Calculated properties

an optimally tuned hybrid with spin-orbit coupling predicts that BaAu2O4 (space group #88) has a calculated band gap of 3.11 eV.
r2SCAN meta-GGA gives Pd4AgZnI (space group #123) a ΔE_f of -0.10 eV/atom.
r2SCAN meta-GGA gives Rh3Zn2P (space group #213) a ΔE_f of -0.51 eV/atom.
r2SCAN meta-GGA gives BeGaAl2GeN5 (space group #20) a bulk modulus B_0 of 205 GPa.